Computed values

Compound & System & Theory & Remark & Result \\
\hline
amorphous InGaZnO4 of low density (5.24 g/cm³) & O atom (bonded to 1 In and 2 Zn; to 2 In and 1 Zn without the defect; 2.63 Å from the defect) at an O vacancy holding one H (charge +1; as H on metal; the missing O was bonded to 1 In, 1 Ga and 1 Zn; nearest metals In at 2.1 Å, Zn at 2.4 Å, Ga at 3.3 Å, In at 3.5 Å and Zn at 3.7 Å) & r2SCAN & not checked against measurements; a learned potential made the glass; includes a lasting rearrangement of the glass; without the cell's charged background, about 0.2 eV higher per unit of positive charge; with the core hole its sign may differ & initial-state O 1s binding-energy shift (relative to its element's mean in the defect-free film) -0.05 eV; initial-state O 1s binding-energy shift (relative to the same atom without the defect) -0.33 eV \\
N(CH$_{3}$)$_{3}$ adsorbate on Ru(0001) & - & optB88-vdW//rev-vdW-DF2 & the same calculation in rev-vdW-DF2 missed its lab check & adsorption energy (negative if bound) -1.35 eV; formation energy (against CH4(g), NH3(g) and H2(g)) 1.26 eV \\
low quartz (silica) & O interstitial (O$_\text{i}$), μ$_{tot}$(q = -1) = 1 μB, μ$_{tot}$(q = -2) = 0 μB, q = -2 in a metastable atomic configuration & HSE06 & - & mass-weighted displacement ΔQ between the charge states (-1/-2) 3.71 amu^½ Å; largest displacement of an atom between the charge states (-1/-2) 0.53 Å \\
amorphous HfO2 with 6.7 OH per nm² & reaction O-H* + SiMe3Cl → O-SiMe3* + HCl (SiMe3Cl = chlorotrimethylsilane), 1.19 nm² cell, gas at 10 Pa & transition-state theory on rev-vdW-DF2//r2SCAN+rVV10 & this method missed its lab check on sticking probabilities; a lower path may exist; one patch of a glass that a learned potential made & Arrhenius activation energy of the reaction from the adsorbed state (250 °C) 0.93 eV; log10 of the rate constant of the reaction from the adsorbed state in s⁻¹ (250 °C) 3.1; log10 of the reaction probability per collision (250 °C) -7.4 \\
bare (100)-oriented silicon surface with asymmetric dimers in a primitive (2×2) pattern & Si atom (in I2Si; bonded to 2 I, and to Si of the surface) of reacted SiI4 (split into I2Si (on Si) and 2 × I (on Si)), surface coverage 0.85 nm⁻² & HSE06 ΔSCF on r2SCAN+rVV10 geometries & its lab check passed, but had no case like this; other products may be lower & core-level Si 2p3/2 binding energy (from the vacuum level of the adsorbate-free surface, calibrated to one measured line) 105.90 eV; core-level Si 2p3/2 binding-energy shift (relative to the substrate's own line) 1.61 eV \\